Computed values

Formula  System  Theory  Remark  Result
wurtzite-structured GaN(0001) thin film with titanium (0001) top and bottom electrodes shorted together  8 cation planes thick, hcp Ti strained to fit the film, single domain, planes counted from the interface that the polarization points away from  r²SCAN+rVV10  not checked against measurements; an electrode reconstructed; an interface reacted  density of states at the Fermi level in cation plane 1 0.10 per eV per cation; density of states at the Fermi level in cation plane 2 0.0066 per eV per cation; density of states at the Fermi level in cation plane 3 0.00087 per eV per cation; density of states at the Fermi level in cation plane 4 0.00024 per eV per cation; density of states at the Fermi level in cation plane 5 0.00058 per eV per cation; density of states at the Fermi level in cation plane 6 0.0039 per eV per cation
amorphous oxide with a metal composition of In:Ga:Zn = 2:1:1  In atom (neighbours O at 2.04, 2.04, 2.18, 2.18 and 2.29 Å; nearest metal Zn at 2.92 Å; 2.57 Å from the defect) at interstitial H (charge +1; as a hydroxyl; nearest metals In at 2.6 Å, Ga at 2.6 Å, In at 2.7 Å, Ga at 2.8 Å and In at 2.8 Å)  LAK ΔSCF on r²SCAN geometries  not checked against measurements; a learned potential made the glass; without the cell's charged background, about 0.2 eV higher per unit of positive charge  core-level In 3d binding-energy shift (relative to its element's mean in the defect-free film) 0.52 eV
polar orthorhombic (Pca21) HfO$_2$ with In on 3.12% of the cation sites and Ta on 3.12% of the cation sites  σ = 0, Hf$_{30}$InTaO$_{64}$ SQS (one configuration), monodomain, direction 1 = longest axis, direction 3 = +P defined from the fluorite structure  DFT (r2SCAN)  not checked against measurements  piezoelectric constant e33 -1.30 C/m²; piezoelectric constant e31 -2.00 C/m²; piezoelectric constant e32 -1.47 C/m²; piezoelectric constant e15 -0.31 C/m²; piezoelectric constant e24 0.62 C/m²
fluorinated m-HfO$_2$(-111) with 18.3 F/nm²  reaction Hf(acac)4* → Hf vacancy + Hf(acac)4(g) at a top Hf atom (originally bonded to already come out onto the surface, 6.3 Å from its site, and has 6 F), rebuilt surface geometry, in-plane cell area 1.31 nm²  RPBE//r²SCAN+rVV10  not checked against measurements; a state may be metastable; crowded by its periodic images; the surface has many rebuilt forms, and lower ones may exist; the surface is metastable, as it has a lower form  desorption energy of the etch product -0.99 eV
amorphous Si3N4 with 4.3 NH2 and 4.3 NH per nm², carrying the product of N-H* + Ru(C6H6)(chd) → N-Ru(C6H6)(chd·H)*  H2 adsorbed, simulation cell cross-section 1.16 nm²  transition-state theory on optB88-vdW//r²SCAN+rVV10  not checked against measurements; one patch of a glass that a learned potential made; the precursor's own reaction is doubtful; the slab has a lower form  Arrhenius activation energy of molecular desorption (250 °C) 0.08 eV; log10 of the rate constant of molecular desorption in s⁻¹ (150 °C) 12.0; log10 of the rate constant of molecular desorption in s⁻¹ (250 °C) 12.2; log10 of the rate constant of molecular desorption in s⁻¹ (350 °C) 12.3; log10 of the rate constant of molecular desorption in s⁻¹ (450 °C) 12.4
aq. reaction producing GeF(OH)$_3$ + SH(GeH$_3$) from HF + Ge(OH)$_3$(SGeH$_3$)  in pure water, 1 M undissociated molecules, continuum solvation only  PBE0-D3(BJ)/SMD//B3LYP-D4  checked against only a few measurements; the continuum hydrates HF too weakly  Gibbs energy of reaction at 25 °C -11.8 kJ/mol
bare Cu(111)  full inhibitor layer of benzenethiol (bound by PhSH → C6H5S* + ½ H2), 1.48 nm² cell, 5.4 molecules per nm²  r²SCAN+rVV10  the full layer is bonded otherwise than a lone molecule  mean length of the S-Cu bonds to the surface 2.31 Å; mean Bader charge of a molecule's largest adsorbed fragment -0.42 e; change in the cell's dipole moment from the uninhibited surface (positive if its positive end points outward) 1.34 e Å
Ir(111) with one fcc-bound O atom per four top-layer Ir atoms (2×2 periodicity)  C atom (bonded to 2 H, C and Ga; one of 3 alike) of intact adsorbed GaEt3, surface concentration Γ = 0.98 nm⁻²  PBEsol ΔSCF on r²SCAN+rVV10 geometries  its lab check passed, but had no case like this; at best metastable, as a reacted form is lower  core-level C 1s binding energy (from the Fermi level, calibrated to one measured line) 282.93 eV
a-SiO$_2$ with a surface OH coverage of 4.1 per nm²  reaction O-H* + MoCl5 → O-MoCl4* + HCl at a full inhibitor layer of (tert-butyl)(dimethylamino)dimethylsilane (bound by SiMe2(tBu)(NMe2) + H* → SiC6H15* + C2H7N; 2.1 per nm²), less one molecule per cell,, simulation cell cross-section 1.45 nm²  r²SCAN+rVV10  one patch of a glass that a learned potential made; the slab has a lower form  reacting H-Cl distance at the transition state 1.48 Å; reacting Mo-O distance at the transition state 2.01 Å; reacting O-H distance at the transition state 1.32 Å; reacting Mo-Cl distance at the transition state 2.61 Å
amorphous In$_2$O$_3$ with an amorphous HfO$_2$ overlayer  O vacancy with added NH (charge +2; 1.3 Å into the amorphous In2O3 from the interface; nearest its centre are H at 0.5 Å, N at 0.5 Å and O at 1.6 Å) in a stack  PBEsol on HSE06 geometries  atoms' shifts narrowly missed their lab check; one small model of the interface; includes a wider rearrangement of the stack  initial-state O 1s binding-energy shift caused by the defect (one atom 3.2 Å from the defect's centre) 0.39 eV; initial-state O 1s binding-energy shift caused by the defect (one atom 3.3 Å from the defect's centre, the lower in value of 2 sorts there) 0.18 eV; initial-state O 1s binding-energy shift caused by the defect (one atom 3.3 Å from the defect's centre, the higher in value of 2 sorts there) 0.35 eV; initial-state In 3d binding-energy shift caused by the defect (one atom 3.3 Å from the defect's centre) 0.08 eV; initial-state In 3d binding-energy shift caused by the defect (one atom 3.4 Å from the defect's centre, the lower in value of 2 sorts there) -0.14 eV; initial-state In 3d binding-energy shift caused by the defect (one atom 3.4 Å from the defect's centre, the higher in value of 2 sorts there) 0.48 eV
H elimination from cyclo[CH$_2$CHCHCHCHCH]* to give C$_6$H$_6$* and H* on the (110) facet of Mo  -  rev-vdW-DF2  this method missed its lab check  activation barrier from the adsorbed reactant 0.10 eV
e + TeF$_3$ → F + TeF$_2$+ + 2e (dissociative ionization, gas phase)  -  B2GP-PLYP-D3(BJ)//ωB97X-D3(BJ)  not checked against measurements  thermochemical threshold energy at 0 K 12.42 eV